Calculated properties

r²SCAN run on Hf2ZrCo2Si3 (space group Cmcm) finished: Co–Si nearest-neighbor distance = 2.25 Å, Zr–Si nearest-neighbor distance = 2.67 Å, Hf–Si nearest-neighbor distance = 2.72 Å